Calculated properties

HSE06 hybrid DFT run on Cd4Zn2STe5 in Cm, P substituting for Te (site 1 of 5), 1 in 15 finished: calculated largest energy gap near the Fermi level = 1.412 eV, calculated HOMO-LUMO energy gap ΔEHL = 0.000 eV